Calculated properties

amorphous InGaZnO4, Ga atom (bonded to 5 O; 3.87 Å from the defect) at an O vacancy (charge 0; the missing O was bonded to 1 In, 1 Ga and 1 Zn; nearest metals In at 1.6 Å, Ga at 1.7 Å, Zn at 2.2 Å, Zn at 3.0 Å and Ga at 3.6 Å) by LAK on r2SCAN geometries (remark: such values missed their lab check; a learned potential made the glass) → gallium-71 quadrupolar coupling C_Q -15.8 MHz